First-principles data

We ran r2SCAN molecular dynamics on one impact of a neutral 50 eV Ar atom on α-quartz SiO2(0001) with 9.7 geminal silanols per nm², after 9.7 exchanges per nm² of OH for Cl (incident along the normal, aimed at a point 0.1 Å from the highest Si atom, on a line that passes 1.31 Å from Cl 1.5 Å above the top and 0.10 Å from Si at the top, slab at 0 K) (remark: one trajectory, not a mean) and found that its greatest recoil energy of any of the slab's Cl atoms is 12.00 eV.
We ran r2SCAN molecular dynamics on one impact of a neutral 25 eV Kr atom on GaN(0001), with three Cl for every four top Ga atoms (incident along the normal, on a line that passes 1.42 Å from Cl 1.8 Å above the top and 0.16 Å from Ga 0.1 Å below the top, slab at 0 K) (remark: one trajectory, not a mean) and found that its greatest recoil energy of any of the slab's Cl atoms is 5.43 eV.